Within r²SCAN, Rb3Cd2Cl2F5 in I4/mmm is found to have an elastic stiffness constant C11 of 80.5 GPa, an elastic stiffness constant C12 of 30.8 GPa, an elastic stiffness constant C13 of 15.1 GPa, an elastic stiffness constant C33 of 55.1 GPa, an elastic stiffness constant C44 of 9.4 GPa and an elastic stiffness constant C66 of 25.7 GPa.